Simulation summary

Compound  Symmetry  Theory  Wavenumber of the lowest-lying optical phonon at the Brillouin zone centre (negative if imaginary) [1/cm]
Sr2Ir3Au  R-3m  PBEsol  69.23